Computed values

Compound	System	Method	Remark	(φ_n^top − φ_n^bottom)/e at zero displacement field [V]
short-circuited Mo(110)/Hf0.5Zr0.5O2(001)/Mo(110) capacitor with a polar Pca2_1 film	8 cation planes thick, ordered alloy, bcc Mo strained to fit the film, abrupt single-domain model, polarization counted from cubic fluorite, with 1 O added for each outermost cation at its top interface	r²SCAN+rVV10	not checked against measurements; such voltages were far off in lab checks, mostly with the wrong sign	0.28
short-circuited Ru(0001)/Hf0.5Zr0.5O2(111)/Ru(0001) capacitor with a polar Pca2_1 film	6 cation planes thick, ordered alloy, hcp Ru strained to fit the film, abrupt single-domain model, polarization counted from cubic fluorite, with 1/2 N added for each outermost cation at its top interface	RPBE on r²SCAN+rVV10 geometries	not checked against measurements; such voltages were far off in lab checks, mostly with the wrong sign	0.16